Al3 Co1 Hf3 Pd1 Pt1 (P-6) by PET-OMat-S (machine-learned potential) => shear modulus (Hill average) 54.55 GPa, Young's modulus (Hill average) 145.0 GPa, elastic constant C11 211.9 GPa, elastic constant C12 88.95 GPa, elastic constant C13 127.8 GPa, elastic constant C33 161.3 GPa
NaInAs (C2/m) by PET-MAD-S 1.6 (machine-learned potential) => shear modulus (Hill average) 13.54 GPa, Young's modulus (Hill average) 35.78 GPa, Poisson's ratio (Hill average) 0.321, longitudinal speed of sound in a polycrystal 3.304 km/s, transverse speed of sound in a polycrystal 1.695 km/s, elastic Debye temperature 193.3 K
In1 Sc1 Se2 (R-3m) by GGA-PBEsol => shear modulus (Hill average) 28.07 GPa, Young's modulus (Hill average) 70.13 GPa, elastic constant C11 84.20 GPa, elastic constant C12 22.90 GPa, elastic constant C13 29.49 GPa, elastic constant C33 88.17 GPa
ordered Zn0.5Hg0.5S0.25Se0.75 (P3m1), keeping the Cd2Hg2SSe3 lattice by PET-MAD-S 1.6 (machine-learned potential) => shear modulus (Hill average) 20.18 GPa, Young's modulus (Hill average) 49.79 GPa, elastic constant C11 56.09 GPa, elastic constant C12 19.14 GPa, elastic constant C13 13.71 GPa, elastic constant C33 76.16 GPa
In2 Mn1 S6 Sn2 (C2/m) by MACE-MPA-0 (machine-learned potential) => shear modulus (Hill average) 20.13 GPa, Young's modulus (Hill average) 52.23 GPa, Poisson's ratio (Hill average) 0.297, longitudinal speed of sound in a polycrystal 3.911 km/s, transverse speed of sound in a polycrystal 2.100 km/s, elastic Debye temperature 243.3 K
BaAg2SiS3Se (P1) by MACE-MPA-0 (machine-learned potential) => shear modulus (Hill average) 15.82 GPa, Young's modulus (Hill average) 41.48 GPa, Poisson's ratio (Hill average) 0.311, longitudinal speed of sound in a polycrystal 3.491 km/s, transverse speed of sound in a polycrystal 1.827 km/s, elastic Debye temperature 209.8 K
Cd2Pb3SnS6 (P3m1) by PET-OMAD-S (machine-learned potential) => shear modulus (Hill average) 25.27 GPa, Young's modulus (Hill average) 66.66 GPa, elastic constant C11 89.00 GPa, elastic constant C12 42.52 GPa, elastic constant C13 50.31 GPa, elastic constant C33 88.31 GPa
Al1 S1 Zr3 (Cmcm) by PET-OMAD-S (machine-learned potential) (remark: doubtful: it relaxed to a cell whose proportions differ from the given one's by over 8%) => shear modulus (Hill average) 48.13 GPa, Young's modulus (Hill average) 125.9 GPa, Poisson's ratio (Hill average) 0.308, longitudinal speed of sound in a polycrystal 5.550 km/s, transverse speed of sound in a polycrystal 2.921 km/s, elastic Debye temperature 360.7 K
Zn4Sn2S3Se3 (Cm) by GGA-PBEsol => shear modulus (Hill average) 12.07 GPa, Young's modulus (Hill average) 29.68 GPa, Poisson's ratio (Hill average) 0.230, longitudinal speed of sound in a polycrystal 2.820 km/s, transverse speed of sound in a polycrystal 1.671 km/s
ordered Cd0.5Hg0.5Se (P-4m2) by PET-OMat-S (machine-learned potential) => shear modulus (Hill average) 14.75 GPa, Young's modulus (Hill average) 39.67 GPa, elastic constant C11 67.27 GPa, elastic constant C12 23.91 GPa, elastic constant C13 36.94 GPa, elastic constant C33 53.01 GPa
Cs2 F1 Ga1 H4 (P4/mmm) by SevenNet-0 (machine-learned potential) => shear modulus (Hill average) 9.86 GPa, Young's modulus (Hill average) 24.55 GPa, elastic constant C11 29.91 GPa, elastic constant C12 5.55 GPa, elastic constant C13 11.32 GPa, elastic constant C33 28.99 GPa
ordered PbS0.5Te0.5 (C2/m) by r²SCAN => shear modulus (Hill average) 25.85 GPa, Young's modulus (Hill average) 65.63 GPa, energy relative to the P4/mmm structure -50.74 meV/atom, Poisson's ratio (Hill average) 0.269, longitudinal speed of sound in a polycrystal 3.239 km/s